r2SCAN run on Sc3CuSe in Cmcm finished: density of states at the Fermi energy = 0.57 per eV per atom